Simulation summary

## a-In-Zn-O (cation ratio In:Zn = 1:3), Zn atom (bonded to 3 O; to 4 O without the defect; 2.76 Å from the defect) at interstitial H (charge -1; as a hydroxyl; nearest metals In at 2.4 Å, Zn at 2.5 Å, Zn at 2.6 Å, Zn at 2.8 Å and Zn at 2.9 Å)
DFT-r2SCAN results
remark: not checked against measurements; a learned potential made the glass; it may ionize in a larger cell; metals trap two of the electrons, and in HSE06 such forms are almost never as stable as charge +1; includes a lasting rearrangement of the glass; without the cell's charged background, about 0.2 eV higher per unit of positive charge; with the core hole its sign may differ
initial-state Zn 1s binding-energy shift (relative to its element's mean in the defect-free film): 0.73 eV
initial-state Zn 1s binding-energy shift (relative to the same atom without the defect): 0.46 eV